Within LDA, BeHgS<sub>2</sub>(11-20) surface in R3m, no. 160 (5.6 Å film) is found to have an electron affinity of 4.46 eV. Within HSE06, InNiO<sub>3</sub>(100) surface in Pnma, no. 62 (10.6 Å film) (remark: doubtful) is found to have an electron affinity of 6.12 eV. N substituting for O in a sheet of CdSn2O2Br2 (10% N) was studied in HSE12s, where its electron affinity equals 5.39 eV. Within PBEsol, RbNbAsO<sub>5</sub>Cl(100) surface in P4/nmm, no. 129 (6.7 Å film) is found to have an electron affinity of 3.46 eV. Within HSEsol, the (110) surface of Ca2Ni3O8 in C2/m (10.0 Å film) is found to have an electron affinity of 4.55 eV. The (010) surface of Ag2HgSiSeTe3 in Cm (4.4 Å film) was studied in HISS, where its electron affinity equals 3.31 eV. KSrSb(11-20) surface in P6<sub>3</sub>/mmc, no. 194 (11.5 Å film) was studied in r2SCAN+SOC, where its electron affinity equals 2.34 eV. The (11-20) surface of Li2SrSe2 in P-3m1 (12.9 Å film) was studied in PBEsol, where its electron affinity equals 2.07 eV.